Compound, Space group, System, Method, Result
trigonal intermetallic CuAl5, "P-3m1, trigonal", -, PET-OMat-S (machine-learned potential), lowest optical phonon at the zone centre (negative if imaginary) 64.28 cm⁻¹
tetragonal intermetallic LaScPt2Zn, "I-4m2, tetragonal", +3% biaxial strain in the (001) plane, PBEsol, lowest optical phonon at the zone centre (negative if imaginary) 67.72 cm⁻¹
monoclinic beryllium cadmium selenide BeCdSe2, "Cm, monoclinic", at 1 GPa, PBEsol, lowest optical phonon at the zone centre (negative if imaginary) 36.57 cm⁻¹; mean electronic relative permittivity 7.024; long-wavelength refractive index (mean over directions) 2.650
tetragonal intermetallic LaCu2Au, "P4/mmm, tetragonal", on the lattice of LaPd2Au, HSE06, lowest optical phonon at the zone centre (negative if imaginary) -88.59 cm⁻¹
cubic intermetallic MgScPtAu, "F-43m, cubic", on the lattice of MgScPtCu, r2SCAN, lowest optical phonon at the zone centre (negative if imaginary) 85.34 cm⁻¹
tetragonal intermetallic Ti4CoAg, "P4/mmm, tetragonal", -, PBEsol, lowest optical phonon at the zone centre (negative if imaginary) 95.77 cm⁻¹
Sr2AuCu, Amm2, -, PBEsol, lowest optical phonon at the zone centre (negative if imaginary) 83.62 cm⁻¹; electron-phonon coupling constant λ 0.213; electrons' mean free path at 300 K 12.65 nm
orthorhombic KTlSeS, "Ima2, orthorhombic", "+2.25% uniaxial strain along [010], other dimensions held", r2SCAN, lowest optical phonon at the zone centre (negative if imaginary) 40.98 cm⁻¹; mean electronic relative permittivity 5.867; long-wavelength refractive index (mean over directions) 2.422
tetragonal intermetallic Fe2Co, "I4/mmm, tetragonal", at 4 GPa, r2SCAN, lowest optical phonon at the zone centre (negative if imaginary) 254.4 cm⁻¹
hexagonal silver copper gallium oxide AgCuGa2O4, "P-6m2, hexagonal", -2.4% biaxial strain in the (0001) plane, HSE06, lowest optical phonon at the zone centre (negative if imaginary) 42.66 cm⁻¹
cubic sodium cerium osmium hydride NaCeOsH6, "F-43m, cubic", at 8 GPa, PBEsol, lowest optical phonon at the zone centre (negative if imaginary) 155.9 cm⁻¹
orthorhombic ordered Ge0.5Si4.5C, "Pmm2, orthorhombic", +2.4% uniaxial strain along [100], PET-MAD-S 1.6 (machine-learned potential), lowest optical phonon at the zone centre (negative if imaginary) 89.02 cm⁻¹
Y4Se3SCl4, Fmm2, +1.5% shear strain between [100] and [001], r2SCAN+D3(BJ), lowest optical phonon at the zone centre (negative if imaginary) 62.78 cm⁻¹
InGa3P3As, R3m, "-1.5% biaxial strain in the (0001) plane, other dimensions held", r2SCAN, lowest optical phonon at the zone centre (negative if imaginary) 44.30 cm⁻¹
delafossite AgAlO2, R-3m, +3% shear strain between [0001] and [11-20], PBEsol, lowest optical phonon at the zone centre (negative if imaginary) 99.06 cm⁻¹; mean electronic relative permittivity 6.014; long-wavelength refractive index (mean over directions) 2.452
hexagonal titanium bismuth sulfide TiBiS2, "P-6m2, hexagonal", on the lattice of TiBiSe2, PET-OMat-S (machine-learned potential), lowest optical phonon at the zone centre (negative if imaginary) -34.42 cm⁻¹
CaGa2SiN4, I-42m, at 3 GPa, PBEsol, lowest optical phonon at the zone centre (negative if imaginary) 193.6 cm⁻¹; mean electronic relative permittivity 5.852; long-wavelength refractive index (mean over directions) 2.419; birefringence (extraordinary less ordinary index) -0.054
monoclinic RbCdClBr2, "P2_1/m, monoclinic", -0.75% biaxial strain in the (001) plane, r2SCAN, lowest optical phonon at the zone centre (negative if imaginary) 39.74 cm⁻¹; mean electronic relative permittivity 3.052; long-wavelength refractive index (mean over directions) 1.747
trigonal intermetallic Fe2Co3Sn, "P-3m1, trigonal", on the lattice of Fe2Co3Ge, HSE06, lowest optical phonon at the zone centre (negative if imaginary) 187.6 cm⁻¹
monoclinic ordered Ag2Si0.5Ge0.5Te3, "Cm, monoclinic", -, MACE-MPA-0 (machine-learned potential), lowest optical phonon at the zone centre (negative if imaginary) 22.21 cm⁻¹
orthorhombic intermetallic Ca2Ag2Al, "Immm, orthorhombic", -, LDA, lowest optical phonon at the zone centre (negative if imaginary) 86.97 cm⁻¹
trigonal intermetallic Rh2In3, "P-3m1, trigonal", -, PBEsol, lowest optical phonon at the zone centre (negative if imaginary) 105.2 cm⁻¹; resistivity from phonons at 300 K (in the basal plane) 13.62 μΩ cm; resistivity from phonons at 300 K (along c) 18.47 μΩ cm; electron-phonon coupling constant λ 0.420; electrons' mean free path at 300 K 7.588 nm
trigonal caesium hexachloroplumbate(IV) (Cs2PbCl6), "P-3m1, trigonal", -, PET-OMat-S (machine-learned potential), lowest optical phonon at the zone centre (negative if imaginary) 31.25 cm⁻¹
cubic palladium aluminum antimonide PdAlSb, "F-43m, cubic", -, r2SCAN, lowest optical phonon at the zone centre (negative if imaginary) 165.5 cm⁻¹
rhombohedral indium niobium oxide InNbO3, "R3m, rhombohedral", -, HSE06, lowest optical phonon at the zone centre (negative if imaginary) 90.03 cm⁻¹
ZnSnTe2, R-3m, -, PET-OMAD-S (machine-learned potential), lowest optical phonon at the zone centre (negative if imaginary) 23.39 cm⁻¹
tetragonal ordered AlAs0.8Sb0.2, "I-4m2, tetragonal", +1% uniaxial strain along [001], r2SCAN, lowest optical phonon at the zone centre (negative if imaginary) 64.92 cm⁻¹; mean lattice thermal conductivity at 300 K 47.75 W/(m K); lattice thermal conductivity across the c axis at 300 K 56.68 W/(m K); mean lattice thermal conductivity at 300 K with a single isotope of each element 48.29 W/(m K)
triclinic HHgCl3, "P-1, triclinic", -, r2SCAN+D3(BJ), lowest optical phonon at the zone centre (negative if imaginary) 19.45 cm⁻¹
cubic Ca3NF3, "Pm-3m, cubic", -, PBEsol, lowest optical phonon at the zone centre (negative if imaginary) 138.9 cm⁻¹; mean electronic relative permittivity 3.442; mean lattice thermal conductivity at 300 K 11.71 W/(m K); mean lattice thermal conductivity at 300 K with a single isotope of each element 11.79 W/(m K); long-wavelength refractive index (mean over directions) 1.855; birefringence (extraordinary less ordinary index) 0.000
rock salt indium monophosphide, "Fm-3m, cubic", +1% biaxial strain in the (110) plane, HSE06, lowest optical phonon at the zone centre (negative if imaginary) 124.5 cm⁻¹
rhombohedral ordered Cd0.6Zn0.4S0.8Se0.2, "R3m, rhombohedral", -1% uniaxial strain along [11-20], PBEsol, lowest optical phonon at the zone centre (negative if imaginary) 26.23 cm⁻¹
hexagonal calcium iridium phosphide CaIrP, "P-6m2, hexagonal", -, PBEsol, lowest optical phonon at the zone centre (negative if imaginary) 137.8 cm⁻¹